Relaxed structures from a DFT study of an adlayer of atomic Cu on Al/Cu-terminated η2-CuAl(001) (axes b < c < a)

They can include metastable forms and reference structures, such as a clean host or a free molecule. Learned potentials proposed many of the starting structures, and made any amorphous part.

A slab (Al60Cu65), relaxed in rev-vdW-DF2 with the first 80 atoms held:
125
Lattice="11.861 0 0 -5.7262 10.3872 0 0 0 27.5" pbc="T T F"
Al 3.222 1.439 6
Cu 5.719 1.651 6.026
Al -0.295 3.516 6
Cu 2.202 3.728 6.026
Al 8.048 5.594 6
Cu -1.315 5.806 6.026
Al 4.531 7.671 6
Cu 7.028 7.883 6.026
Al 1.013 9.749 6
Cu 3.511 9.961 6.026
Al 8.217 1.863 6.053
Al 4.699 3.94 6.053
Al 1.182 6.018 6.053
Al -2.335 8.095 6.053
Al 6.008 10.173 6.053
Cu 1.074 1.818 7.314
Cu 9.417 3.895 7.314
Cu 5.9 5.973 7.314
Cu 2.382 8.05 7.314
Cu -1.135 10.128 7.314
Cu 10.333 1.429 7.399
Cu 6.815 3.507 7.399
Cu 3.298 5.584 7.399
Cu -0.219 7.662 7.399
Cu -3.737 9.739 7.399
Al 5.745 1.694 8.638
Al 2.228 3.772 8.638
Al -1.29 5.849 8.638
Al 7.054 7.926 8.638
Al 3.536 10.004 8.638
Al 2.954 0.985 8.86
Al -0.563 3.063 8.86
Al 7.78 5.14 8.86
Al 4.263 7.217 8.86
Al 0.745 9.295 8.86
Al 0.163 0.276 9.083
Al 8.507 2.353 9.083
Al 4.989 4.431 9.083
Al 1.472 6.508 9.083
Al -2.046 8.586 9.083
Cu 7.436 0.541 10.321
Cu 3.919 2.618 10.321
Cu 0.401 4.696 10.321
Cu -3.116 6.773 10.321
Cu 5.227 8.851 10.321
Cu 4.834 0.152 10.406
Cu 1.317 2.229 10.406
Cu -2.201 4.307 10.406
Cu 6.143 6.384 10.406
Cu 2.625 8.462 10.406
Al 9.552 0.107 11.668
Cu 0.189 0.319 11.694
Al 2.686 0.531 11.72
Al 6.035 2.185 11.668
Cu 8.532 2.397 11.694
Al -0.832 2.608 11.72
Al 2.517 4.262 11.668
Cu 5.015 4.474 11.694
Al 7.512 4.686 11.72
Al -1 6.34 11.668
Cu 1.497 6.551 11.694
Al 3.995 6.763 11.72
Al -4.518 8.417 11.668
Cu -2.02 8.629 11.694
Al 0.477 8.841 11.72
Cu 7.404 0.486 12.982
Cu 3.886 2.564 12.982
Cu 0.369 4.641 12.982
Cu -3.148 6.718 12.982
Cu 5.195 8.796 12.982
Cu 4.802 0.097 13.067
Cu 1.284 2.175 13.067
Cu -2.233 4.252 13.067
Cu 6.111 6.33 13.067
Cu 2.593 8.407 13.067
Al 0.214 0.362 14.305
Al 8.557 2.44 14.305
Al 5.04 4.517 14.305
Al 1.523 6.595 14.305
Al -1.995 8.672 14.305
Al 3.558 10.045 14.529
Al 5.738 1.716 14.569
Al 2.243 3.764 14.566
Al -1.293 5.854 14.565
Al 7.08 7.959 14.557
Al 2.969 0.996 14.728
Al -0.549 3.081 14.735
Al 7.777 5.183 14.741
Al 4.296 7.253 14.758
Al 0.771 9.332 14.761
Cu 3.261 5.42 15.949
Cu -0.348 7.55 15.94
Cu 7.619 0.913 16.013
Cu 10.256 1.296 15.972
Cu 4.141 2.979 16.019
Cu 6.743 3.378 15.974
Cu 0.595 4.999 15.993
Cu -2.914 7.13 16.027
Cu 5.458 9.21 16.023
Cu -3.813 9.598 16.042
Al 1.742 6.981 17.144
Cu 3.021 1.107 17.268
Cu -0.48 3.133 17.333
Cu 7.842 5.253 17.329
Cu 4.305 7.342 17.356
Cu 0.816 9.393 17.366
Al 3.335 9.711 17.363
Al 0.554 0.768 17.527
Al 8.869 2.945 17.485
Al 1.993 3.361 17.547
Al 5.347 5.057 17.459
Al -1.515 5.42 17.52
Al 6.829 7.565 17.502
Al -1.732 9.201 17.467
Al 5.487 1.273 17.563
Cu 6.668 3.24 18.547
Cu 7.73 0.97 18.621
Cu 10.231 1.191 18.585
Cu 4.196 3.152 18.584
Cu 0.678 5.173 18.597
Cu 3.129 5.451 18.584
Cu -2.788 7.236 18.553
Cu -0.293 7.456 18.57
Cu 5.385 9.274 18.623
Cu 2.44 8.159 19.011

A slab (Al60Cu68), relaxed in rev-vdW-DF2 with the first 80 atoms held:
128
Lattice="11.861 0 0 -5.7262 10.3872 0 0 0 27.5" pbc="T T F"
Al 3.222 1.439 6
Cu 5.719 1.651 6.026
Al -0.295 3.516 6
Cu 2.202 3.728 6.026
Al 8.048 5.594 6
Cu -1.315 5.806 6.026
Al 4.531 7.671 6
Cu 7.028 7.883 6.026
Al 1.013 9.749 6
Cu 3.511 9.961 6.026
Al 8.217 1.863 6.053
Al 4.699 3.94 6.053
Al 1.182 6.018 6.053
Al -2.335 8.095 6.053
Al 6.008 10.173 6.053
Cu 1.074 1.818 7.314
Cu 9.417 3.895 7.314
Cu 5.9 5.973 7.314
Cu 2.382 8.05 7.314
Cu -1.135 10.128 7.314
Cu 10.333 1.429 7.399
Cu 6.815 3.507 7.399
Cu 3.298 5.584 7.399
Cu -0.219 7.662 7.399
Cu -3.737 9.739 7.399
Al 5.745 1.694 8.638
Al 2.228 3.772 8.638
Al -1.29 5.849 8.638
Al 7.054 7.926 8.638
Al 3.536 10.004 8.638
Al 2.954 0.985 8.86
Al -0.563 3.063 8.86
Al 7.78 5.14 8.86
Al 4.263 7.217 8.86
Al 0.745 9.295 8.86
Al 0.163 0.276 9.083
Al 8.507 2.353 9.083
Al 4.989 4.431 9.083
Al 1.472 6.508 9.083
Al -2.046 8.586 9.083
Cu 7.436 0.541 10.321
Cu 3.919 2.618 10.321
Cu 0.401 4.696 10.321
Cu -3.116 6.773 10.321
Cu 5.227 8.851 10.321
Cu 4.834 0.152 10.406
Cu 1.317 2.229 10.406
Cu -2.201 4.307 10.406
Cu 6.143 6.384 10.406
Cu 2.625 8.462 10.406
Al 9.552 0.107 11.668
Cu 0.189 0.319 11.694
Al 2.686 0.531 11.72
Al 6.035 2.185 11.668
Cu 8.532 2.397 11.694
Al -0.832 2.608 11.72
Al 2.517 4.262 11.668
Cu 5.015 4.474 11.694
Al 7.512 4.686 11.72
Al -1 6.34 11.668
Cu 1.497 6.551 11.694
Al 3.995 6.763 11.72
Al -4.518 8.417 11.668
Cu -2.02 8.629 11.694
Al 0.477 8.841 11.72
Cu 7.404 0.486 12.982
Cu 3.886 2.564 12.982
Cu 0.369 4.641 12.982
Cu -3.148 6.718 12.982
Cu 5.195 8.796 12.982
Cu 4.802 0.097 13.067
Cu 1.284 2.175 13.067
Cu -2.233 4.252 13.067
Cu 6.111 6.33 13.067
Cu 2.593 8.407 13.067
Al 0.214 0.362 14.305
Al 8.557 2.44 14.305
Al 5.04 4.517 14.305
Al 1.523 6.595 14.305
Al -1.995 8.672 14.305
Al 2.243 3.798 14.534
Al 7.087 7.941 14.54
Al 3.533 10.04 14.54
Al 5.758 1.704 14.573
Al -1.287 5.865 14.573
Al 4.267 7.224 14.671
Al 2.968 1.024 14.768
Al -0.537 3.094 14.768
Al 7.799 5.175 14.767
Al 0.766 9.328 14.766
Cu 7.626 0.903 16.042
Cu 10.202 1.324 15.978
Cu 4.146 2.949 16.029
Cu 6.761 3.362 15.987
Cu 0.581 5.055 16.029
Cu 3.211 5.437 15.967
Cu -2.89 7.114 16.042
Cu -0.319 7.544 15.988
Cu 5.427 9.188 15.964
Cu -3.766 9.574 15.978
Cu 4.328 7.327 17.132
Al 0.401 0.679 17.231
Cu 2.979 1.12 17.387
Cu -0.457 3.15 17.387
Al 2.09 3.539 17.412
Al 5.295 4.931 17.384
Cu 7.813 5.266 17.388
Al 1.763 7.019 17.386
Al 6.888 7.634 17.443
Cu 0.839 9.384 17.387
Al 3.359 9.716 17.444
Al 8.881 2.961 17.532
Al -1.695 9.207 17.532
Al 5.498 1.273 17.587
Al -1.539 5.429 17.587
Cu 7.763 1.02 18.634
Cu 6.644 3.257 18.592
Cu -2.855 7.291 18.635
Cu -0.356 7.391 18.592
Cu 10.316 1.209 18.659
Cu 4.134 3.071 18.68
Cu 0.694 5.103 18.68
Cu 3.222 5.455 18.717
Cu -3.921 9.618 18.659
Cu 5.43 9.193 18.754
Cu 1.167 1.975 19.019
Cu 5.425 6.641 19.198
Cu 3.202 7.954 19.201

A slab (Al60Cu68), relaxed in rev-vdW-DF2 with the first 80 atoms held:
128
Lattice="11.861 0 0 -5.7262 10.3872 0 0 0 27.5" pbc="T T F"
Al 3.222 1.439 6
Cu 5.719 1.651 6.026
Al -0.295 3.516 6
Cu 2.202 3.728 6.026
Al 8.048 5.594 6
Cu -1.315 5.806 6.026
Al 4.531 7.671 6
Cu 7.028 7.883 6.026
Al 1.013 9.749 6
Cu 3.511 9.961 6.026
Al 8.217 1.863 6.053
Al 4.699 3.94 6.053
Al 1.182 6.018 6.053
Al -2.335 8.095 6.053
Al 6.008 10.173 6.053
Cu 1.074 1.818 7.314
Cu 9.417 3.895 7.314
Cu 5.9 5.973 7.314
Cu 2.382 8.05 7.314
Cu -1.135 10.128 7.314
Cu 10.333 1.429 7.399
Cu 6.815 3.507 7.399
Cu 3.298 5.584 7.399
Cu -0.219 7.662 7.399
Cu -3.737 9.739 7.399
Al 5.745 1.694 8.638
Al 2.228 3.772 8.638
Al -1.29 5.849 8.638
Al 7.054 7.926 8.638
Al 3.536 10.004 8.638
Al 2.954 0.985 8.86
Al -0.563 3.063 8.86
Al 7.78 5.14 8.86
Al 4.263 7.217 8.86
Al 0.745 9.295 8.86
Al 0.163 0.276 9.083
Al 8.507 2.353 9.083
Al 4.989 4.431 9.083
Al 1.472 6.508 9.083
Al -2.046 8.586 9.083
Cu 7.436 0.541 10.321
Cu 3.919 2.618 10.321
Cu 0.401 4.696 10.321
Cu -3.116 6.773 10.321
Cu 5.227 8.851 10.321
Cu 4.834 0.152 10.406
Cu 1.317 2.229 10.406
Cu -2.201 4.307 10.406
Cu 6.143 6.384 10.406
Cu 2.625 8.462 10.406
Al 9.552 0.107 11.668
Cu 0.189 0.319 11.694
Al 2.686 0.531 11.72
Al 6.035 2.185 11.668
Cu 8.532 2.397 11.694
Al -0.832 2.608 11.72
Al 2.517 4.262 11.668
Cu 5.015 4.474 11.694
Al 7.512 4.686 11.72
Al -1 6.34 11.668
Cu 1.497 6.551 11.694
Al 3.995 6.763 11.72
Al -4.518 8.417 11.668
Cu -2.02 8.629 11.694
Al 0.477 8.841 11.72
Cu 7.404 0.486 12.982
Cu 3.886 2.564 12.982
Cu 0.369 4.641 12.982
Cu -3.148 6.718 12.982
Cu 5.195 8.796 12.982
Cu 4.802 0.097 13.067
Cu 1.284 2.175 13.067
Cu -2.233 4.252 13.067
Cu 6.111 6.33 13.067
Cu 2.593 8.407 13.067
Al 0.214 0.362 14.305
Al 8.557 2.44 14.305
Al 5.04 4.517 14.305
Al 1.523 6.595 14.305
Al -1.995 8.672 14.305
Al -1.253 5.908 14.505
Al 5.753 1.702 14.567
Al 2.231 3.779 14.582
Al 7.057 7.944 14.57
Al 3.537 10.01 14.571
Al 2.975 1.014 14.746
Al -0.563 3.089 14.695
Al 4.28 7.246 14.742
Al 0.765 9.316 14.749
Al 7.815 5.177 14.765
Cu 7.637 0.89 16.045
Cu 10.28 1.255 15.973
Cu 4.118 2.97 16.022
Cu 6.699 3.389 15.962
Cu 0.644 5.073 16.041
Cu 3.227 5.451 15.978
Cu -2.918 7.144 16.026
Cu -0.307 7.526 16.009
Cu 5.441 9.197 16.028
Cu -3.819 9.613 15.977
Al 8.863 2.953 17.17
Cu -0.47 3.156 17.17
Cu 3.019 1.089 17.337
Al -1.525 5.439 17.302
Cu 4.316 7.334 17.326
Al 5.349 5.045 17.448
Cu 7.852 5.239 17.385
Cu 0.807 9.405 17.356
Al 0.53 0.881 17.511
Al 5.509 1.284 17.54
Al 1.821 7.116 17.471
Al 6.799 7.501 17.543
Al -1.694 9.18 17.469
Al 3.288 9.605 17.544
Al 1.981 3.347 17.594
Cu 7.748 1.083 18.628
Cu 10.2 1.228 18.618
Cu 4.227 3.1 18.584
Cu 6.705 3.295 18.578
Cu 3.152 5.335 18.556
Cu -2.847 7.189 18.634
Cu -0.39 7.39 18.606
Cu 5.502 9.341 18.594
Cu -3.881 9.455 18.556
Cu 0.684 5.17 18.668
Cu -0.411 3.157 19.578
Cu 8.989 3.231 19.557
Cu -1.548 5.36 19.721

A slab (Al60Cu68), relaxed in rev-vdW-DF2 with the first 80 atoms held:
128
Lattice="11.861 0 0 -5.7262 10.3872 0 0 0 27.5" pbc="T T F"
Al 3.222 1.439 6
Cu 5.719 1.651 6.026
Al -0.295 3.516 6
Cu 2.202 3.728 6.026
Al 8.048 5.594 6
Cu -1.315 5.806 6.026
Al 4.531 7.671 6
Cu 7.028 7.883 6.026
Al 1.013 9.749 6
Cu 3.511 9.961 6.026
Al 8.217 1.863 6.053
Al 4.699 3.94 6.053
Al 1.182 6.018 6.053
Al -2.335 8.095 6.053
Al 6.008 10.173 6.053
Cu 1.074 1.818 7.314
Cu 9.417 3.895 7.314
Cu 5.9 5.973 7.314
Cu 2.382 8.05 7.314
Cu -1.135 10.128 7.314
Cu 10.333 1.429 7.399
Cu 6.815 3.507 7.399
Cu 3.298 5.584 7.399
Cu -0.219 7.662 7.399
Cu -3.737 9.739 7.399
Al 5.745 1.694 8.638
Al 2.228 3.772 8.638
Al -1.29 5.849 8.638
Al 7.054 7.926 8.638
Al 3.536 10.004 8.638
Al 2.954 0.985 8.86
Al -0.563 3.063 8.86
Al 7.78 5.14 8.86
Al 4.263 7.217 8.86
Al 0.745 9.295 8.86
Al 0.163 0.276 9.083
Al 8.507 2.353 9.083
Al 4.989 4.431 9.083
Al 1.472 6.508 9.083
Al -2.046 8.586 9.083
Cu 7.436 0.541 10.321
Cu 3.919 2.618 10.321
Cu 0.401 4.696 10.321
Cu -3.116 6.773 10.321
Cu 5.227 8.851 10.321
Cu 4.834 0.152 10.406
Cu 1.317 2.229 10.406
Cu -2.201 4.307 10.406
Cu 6.143 6.384 10.406
Cu 2.625 8.462 10.406
Al 9.552 0.107 11.668
Cu 0.189 0.319 11.694
Al 2.686 0.531 11.72
Al 6.035 2.185 11.668
Cu 8.532 2.397 11.694
Al -0.832 2.608 11.72
Al 2.517 4.262 11.668
Cu 5.015 4.474 11.694
Al 7.512 4.686 11.72
Al -1 6.34 11.668
Cu 1.497 6.551 11.694
Al 3.995 6.763 11.72
Al -4.518 8.417 11.668
Cu -2.02 8.629 11.694
Al 0.477 8.841 11.72
Cu 7.404 0.486 12.982
Cu 3.886 2.564 12.982
Cu 0.369 4.641 12.982
Cu -3.148 6.718 12.982
Cu 5.195 8.796 12.982
Cu 4.802 0.097 13.067
Cu 1.284 2.175 13.067
Cu -2.233 4.252 13.067
Cu 6.111 6.33 13.067
Cu 2.593 8.407 13.067
Al 0.214 0.362 14.305
Al 8.557 2.44 14.305
Al 5.04 4.517 14.305
Al 1.523 6.595 14.305
Al -1.995 8.672 14.305
Al 2.259 3.816 14.538
Al 5.737 1.709 14.576
Al -1.264 5.881 14.555
Al 7.057 7.934 14.573
Al 3.534 9.993 14.566
Al 4.279 7.235 14.747
Al 0.754 9.324 14.74
Al 2.968 1.043 14.774
Al -0.524 3.117 14.774
Al 7.815 5.179 14.775
Cu 10.241 1.286 15.927
Cu 7.619 0.873 16.007
Cu 6.687 3.409 15.966
Cu 3.225 5.445 16.031
Cu -2.904 7.136 16.034
Cu -0.296 7.543 15.993
Cu 5.433 9.184 16.03
Cu -3.757 9.572 15.966
Cu 4.13 2.989 16.072
Cu 0.638 5.07 16.071
Al 0.505 0.843 17.073
Al 8.79 2.857 17.147
Cu 4.347 7.354 17.349
Cu 0.827 9.423 17.344
Cu 3.027 1.117 17.395
Cu -0.5 3.202 17.382
Cu 7.896 5.265 17.406
Al 2.001 3.383 17.457
Al 5.393 5.065 17.503
Al -1.458 5.575 17.465
Al 1.829 7.127 17.476
Al -1.678 9.212 17.506
Al 5.532 1.316 17.582
Al 6.832 7.572 17.594
Al 3.325 9.638 17.558
Cu 7.77 1.048 18.62
Cu 10.245 1.353 18.631
Cu 6.794 3.313 18.61
Cu 3.194 5.416 18.601
Cu -2.823 7.289 18.647
Cu -0.327 7.466 18.619
Cu 5.551 9.492 18.616
Cu -3.877 9.624 18.61
Cu 4.253 3.125 18.655
Cu 0.648 5.149 18.707
Cu 9.537 3.914 19.066
Cu 0.886 1.645 19.213
Cu 2.176 3.62 19.898

A slab (Al60Cu70), relaxed in rev-vdW-DF2 with the first 80 atoms held:
130
Lattice="11.861 0 0 -5.7262 10.3872 0 0 0 27.5" pbc="T T F"
Al 3.222 1.439 6
Cu 5.719 1.651 6.026
Al -0.295 3.516 6
Cu 2.202 3.728 6.026
Al 8.048 5.594 6
Cu -1.315 5.806 6.026
Al 4.531 7.671 6
Cu 7.028 7.883 6.026
Al 1.013 9.749 6
Cu 3.511 9.961 6.026
Al 8.217 1.863 6.053
Al 4.699 3.94 6.053
Al 1.182 6.018 6.053
Al -2.335 8.095 6.053
Al 6.008 10.173 6.053
Cu 1.074 1.818 7.314
Cu 9.417 3.895 7.314
Cu 5.9 5.973 7.314
Cu 2.382 8.05 7.314
Cu -1.135 10.128 7.314
Cu 10.333 1.429 7.399
Cu 6.815 3.507 7.399
Cu 3.298 5.584 7.399
Cu -0.219 7.662 7.399
Cu -3.737 9.739 7.399
Al 5.745 1.694 8.638
Al 2.228 3.772 8.638
Al -1.29 5.849 8.638
Al 7.054 7.926 8.638
Al 3.536 10.004 8.638
Al 2.954 0.985 8.86
Al -0.563 3.063 8.86
Al 7.78 5.14 8.86
Al 4.263 7.217 8.86
Al 0.745 9.295 8.86
Al 0.163 0.276 9.083
Al 8.507 2.353 9.083
Al 4.989 4.431 9.083
Al 1.472 6.508 9.083
Al -2.046 8.586 9.083
Cu 7.436 0.541 10.321
Cu 3.919 2.618 10.321
Cu 0.401 4.696 10.321
Cu -3.116 6.773 10.321
Cu 5.227 8.851 10.321
Cu 4.834 0.152 10.406
Cu 1.317 2.229 10.406
Cu -2.201 4.307 10.406
Cu 6.143 6.384 10.406
Cu 2.625 8.462 10.406
Al 9.552 0.107 11.668
Cu 0.189 0.319 11.694
Al 2.686 0.531 11.72
Al 6.035 2.185 11.668
Cu 8.532 2.397 11.694
Al -0.832 2.608 11.72
Al 2.517 4.262 11.668
Cu 5.015 4.474 11.694
Al 7.512 4.686 11.72
Al -1 6.34 11.668
Cu 1.497 6.551 11.694
Al 3.995 6.763 11.72
Al -4.518 8.417 11.668
Cu -2.02 8.629 11.694
Al 0.477 8.841 11.72
Cu 7.404 0.486 12.982
Cu 3.886 2.564 12.982
Cu 0.369 4.641 12.982
Cu -3.148 6.718 12.982
Cu 5.195 8.796 12.982
Cu 4.802 0.097 13.067
Cu 1.284 2.175 13.067
Cu -2.233 4.252 13.067
Cu 6.111 6.33 13.067
Cu 2.593 8.407 13.067
Al 0.214 0.362 14.305
Al 8.557 2.44 14.305
Al 5.04 4.517 14.305
Al 1.523 6.595 14.305
Al -1.995 8.672 14.305
Al 2.257 3.827 14.52
Al -1.256 5.902 14.52
Al 5.757 1.702 14.571
Al 7.055 7.94 14.571
Al 3.534 10.001 14.579
Al -0.542 3.098 14.717
Al 2.974 1.034 14.772
Al 7.813 5.181 14.772
Al 4.278 7.246 14.757
Al 0.763 9.322 14.757
Cu 10.242 1.275 15.969
Cu 4.136 2.97 16.038
Cu 6.695 3.399 15.967
Cu 3.222 5.447 16.016
Cu -2.913 7.134 16.038
Cu -0.303 7.529 16.016
Cu -3.773 9.582 15.967
Cu 7.634 0.893 16.054
Cu 0.632 5.087 16.066
Cu 5.44 9.194 16.054
Al 0.535 0.871 17.17
Al 8.848 2.966 17.171
Cu -0.496 3.177 17.218
Cu 3.028 1.086 17.404
Al 1.992 3.355 17.354
Cu 7.833 5.253 17.404
Al -1.541 5.441 17.353
Cu 4.32 7.346 17.362
Cu 0.83 9.407 17.362
Al 5.333 5.049 17.486
Al 1.831 7.117 17.495
Al -1.67 9.186 17.486
Al 5.522 1.278 17.574
Al 6.797 7.53 17.574
Al 3.317 9.633 17.582
Cu 7.791 1.114 18.637
Cu 4.19 3.07 18.632
Cu 6.674 3.293 18.576
Cu 3.142 5.318 18.611
Cu -2.851 7.229 18.632
Cu -0.377 7.396 18.611
Cu 5.558 9.438 18.637
Cu -3.856 9.512 18.576
Cu 10.262 1.308 18.652
Cu 0.666 5.144 18.689
Cu 0.82 1.16 19.527
Cu 8.964 3.354 19.528
Cu -0.461 3.236 19.787
Cu 2.011 3.348 19.784
Cu -1.557 5.454 19.784

A slab (Al60Cu70), relaxed in rev-vdW-DF2 with the first 80 atoms held:
130
Lattice="11.861 0 0 -5.7262 10.3872 0 0 0 27.5" pbc="T T F"
Al 3.222 1.439 6
Cu 5.719 1.651 6.026
Al -0.295 3.516 6
Cu 2.202 3.728 6.026
Al 8.048 5.594 6
Cu -1.315 5.806 6.026
Al 4.531 7.671 6
Cu 7.028 7.883 6.026
Al 1.013 9.749 6
Cu 3.511 9.961 6.026
Al 8.217 1.863 6.053
Al 4.699 3.94 6.053
Al 1.182 6.018 6.053
Al -2.335 8.095 6.053
Al 6.008 10.173 6.053
Cu 1.074 1.818 7.314
Cu 9.417 3.895 7.314
Cu 5.9 5.973 7.314
Cu 2.382 8.05 7.314
Cu -1.135 10.128 7.314
Cu 10.333 1.429 7.399
Cu 6.815 3.507 7.399
Cu 3.298 5.584 7.399
Cu -0.219 7.662 7.399
Cu -3.737 9.739 7.399
Al 5.745 1.694 8.638
Al 2.228 3.772 8.638
Al -1.29 5.849 8.638
Al 7.054 7.926 8.638
Al 3.536 10.004 8.638
Al 2.954 0.985 8.86
Al -0.563 3.063 8.86
Al 7.78 5.14 8.86
Al 4.263 7.217 8.86
Al 0.745 9.295 8.86
Al 0.163 0.276 9.083
Al 8.507 2.353 9.083
Al 4.989 4.431 9.083
Al 1.472 6.508 9.083
Al -2.046 8.586 9.083
Cu 7.436 0.541 10.321
Cu 3.919 2.618 10.321
Cu 0.401 4.696 10.321
Cu -3.116 6.773 10.321
Cu 5.227 8.851 10.321
Cu 4.834 0.152 10.406
Cu 1.317 2.229 10.406
Cu -2.201 4.307 10.406
Cu 6.143 6.384 10.406
Cu 2.625 8.462 10.406
Al 9.552 0.107 11.668
Cu 0.189 0.319 11.694
Al 2.686 0.531 11.72
Al 6.035 2.185 11.668
Cu 8.532 2.397 11.694
Al -0.832 2.608 11.72
Al 2.517 4.262 11.668
Cu 5.015 4.474 11.694
Al 7.512 4.686 11.72
Al -1 6.34 11.668
Cu 1.497 6.551 11.694
Al 3.995 6.763 11.72
Al -4.518 8.417 11.668
Cu -2.02 8.629 11.694
Al 0.477 8.841 11.72
Cu 7.404 0.486 12.982
Cu 3.886 2.564 12.982
Cu 0.369 4.641 12.982
Cu -3.148 6.718 12.982
Cu 5.195 8.796 12.982
Cu 4.802 0.097 13.067
Cu 1.284 2.175 13.067
Cu -2.233 4.252 13.067
Cu 6.111 6.33 13.067
Cu 2.593 8.407 13.067
Al 0.214 0.362 14.305
Al 8.557 2.44 14.305
Al 5.04 4.517 14.305
Al 1.523 6.595 14.305
Al -1.995 8.672 14.305
Al 2.253 3.807 14.542
Al -1.258 5.911 14.512
Al 5.762 1.704 14.566
Al 7.054 7.933 14.578
Al 3.535 10.012 14.57
Al -0.549 3.097 14.722
Al 7.802 5.153 14.701
Al 2.977 1.02 14.76
Al 4.274 7.251 14.756
Al 0.757 9.326 14.755
Cu 10.237 1.284 15.97
Cu 4.137 2.98 16.037
Cu 6.696 3.377 15.983
Cu 0.628 5.077 16.036
Cu 3.231 5.449 15.998
Cu -2.906 7.161 16.038
Cu -0.297 7.53 16.009
Cu 5.434 9.184 16.035
Cu -3.795 9.587 15.975
Cu 7.638 0.892 16.058
Cu -0.486 3.168 17.237
Cu 7.813 5.268 17.183
Al 0.476 0.809 17.263
Cu 3.045 1.084 17.332
Al 8.848 2.965 17.254
Al -1.535 5.458 17.322
Al 2.018 3.441 17.432
Cu 4.328 7.325 17.356
Cu 0.81 9.403 17.366
Al 5.33 5.021 17.545
Al 1.818 7.104 17.489
Al -1.69 9.179 17.493
Al 5.522 1.292 17.562
Al 6.815 7.531 17.616
Al 3.297 9.612 17.551
Cu 7.772 1.073 18.645
Cu 10.252 1.253 18.64
Cu 6.662 3.275 18.647
Cu 3.134 5.347 18.604
Cu -0.391 7.365 18.609
Cu 5.499 9.356 18.62
Cu -3.882 9.585 18.621
Cu 4.129 3.042 18.666
Cu 0.654 5.13 18.7
Cu -2.851 7.268 18.694
Cu 1.55 1.772 19.192
Cu 7.742 5.326 19.573
Cu -0.437 3.167 19.708
Cu 8.944 3.157 19.702
Cu -1.631 5.353 19.761

A slab (Al60Cu73), relaxed in rev-vdW-DF2 with the first 80 atoms held:
133
Lattice="11.861 0 0 -5.7262 10.3872 0 0 0 27.5" pbc="T T F"
Al 3.222 1.439 6
Cu 5.719 1.651 6.026
Al -0.295 3.516 6
Cu 2.202 3.728 6.026
Al 8.048 5.594 6
Cu -1.315 5.806 6.026
Al 4.531 7.671 6
Cu 7.028 7.883 6.026
Al 1.013 9.749 6
Cu 3.511 9.961 6.026
Al 8.217 1.863 6.053
Al 4.699 3.94 6.053
Al 1.182 6.018 6.053
Al -2.335 8.095 6.053
Al 6.008 10.173 6.053
Cu 1.074 1.818 7.314
Cu 9.417 3.895 7.314
Cu 5.9 5.973 7.314
Cu 2.382 8.05 7.314
Cu -1.135 10.128 7.314
Cu 10.333 1.429 7.399
Cu 6.815 3.507 7.399
Cu 3.298 5.584 7.399
Cu -0.219 7.662 7.399
Cu -3.737 9.739 7.399
Al 5.745 1.694 8.638
Al 2.228 3.772 8.638
Al -1.29 5.849 8.638
Al 7.054 7.926 8.638
Al 3.536 10.004 8.638
Al 2.954 0.985 8.86
Al -0.563 3.063 8.86
Al 7.78 5.14 8.86
Al 4.263 7.217 8.86
Al 0.745 9.295 8.86
Al 0.163 0.276 9.083
Al 8.507 2.353 9.083
Al 4.989 4.431 9.083
Al 1.472 6.508 9.083
Al -2.046 8.586 9.083
Cu 7.436 0.541 10.321
Cu 3.919 2.618 10.321
Cu 0.401 4.696 10.321
Cu -3.116 6.773 10.321
Cu 5.227 8.851 10.321
Cu 4.834 0.152 10.406
Cu 1.317 2.229 10.406
Cu -2.201 4.307 10.406
Cu 6.143 6.384 10.406
Cu 2.625 8.462 10.406
Al 9.552 0.107 11.668
Cu 0.189 0.319 11.694
Al 2.686 0.531 11.72
Al 6.035 2.185 11.668
Cu 8.532 2.397 11.694
Al -0.832 2.608 11.72
Al 2.517 4.262 11.668
Cu 5.015 4.474 11.694
Al 7.512 4.686 11.72
Al -1 6.34 11.668
Cu 1.497 6.551 11.694
Al 3.995 6.763 11.72
Al -4.518 8.417 11.668
Cu -2.02 8.629 11.694
Al 0.477 8.841 11.72
Cu 7.404 0.486 12.982
Cu 3.886 2.564 12.982
Cu 0.369 4.641 12.982
Cu -3.148 6.718 12.982
Cu 5.195 8.796 12.982
Cu 4.802 0.097 13.067
Cu 1.284 2.175 13.067
Cu -2.233 4.252 13.067
Cu 6.111 6.33 13.067
Cu 2.593 8.407 13.067
Al 0.214 0.362 14.305
Al 8.557 2.44 14.305
Al 5.04 4.517 14.305
Al 1.523 6.595 14.305
Al -1.995 8.672 14.305
Al 5.785 1.745 14.513
Al 2.26 3.828 14.521
Al -1.265 5.908 14.515
Al 7.053 7.937 14.574
Al 3.547 10.007 14.573
Al 2.974 1.016 14.721
Al -0.545 3.096 14.722
Al 7.809 5.183 14.796
Al 4.28 7.247 14.762
Al 0.768 9.34 14.795
Cu 10.25 1.275 15.98
Cu 4.139 3 16.046
Cu 6.701 3.387 16.011
Cu 0.628 5.074 16.048
Cu 3.22 5.453 16.018
Cu -0.27 7.505 16.013
Cu -3.83 9.592 15.982
Cu 7.659 0.883 16.066
Cu -2.923 7.134 16.07
Cu 5.432 9.196 16.068
Cu 3.016 1.094 17.226
Al 8.85 2.961 17.231
Cu -0.498 3.169 17.226
Al -1.678 9.183 17.241
Al 0.52 0.881 17.278
Al 5.508 1.276 17.33
Al 1.986 3.363 17.344
Al -1.543 5.438 17.339
Cu 4.327 7.326 17.368
Al 5.326 5.032 17.523
Cu 7.833 5.25 17.469
Al 1.836 7.095 17.522
Cu 0.818 9.396 17.467
Al 6.808 7.537 17.592
Al 3.315 9.603 17.591
Cu 10.21 1.274 18.649
Cu 6.643 3.239 18.626
Cu 3.111 5.266 18.621
Cu -0.368 7.386 18.626
Cu -3.819 9.555 18.648
Cu 7.743 1.044 18.672
Cu 4.173 3.024 18.692
Cu 0.638 5.116 18.692
Cu -2.826 7.282 18.674
Cu 5.553 9.406 18.654
Cu 8.898 3.268 19.619
Cu -1.458 9.351 19.638
Cu 0.617 1.048 19.739
Cu 5.517 1.159 19.743
Cu 3.067 1.083 19.78
Cu -0.531 3.214 19.781
Cu 1.929 3.265 19.802
Cu -1.629 5.408 19.758
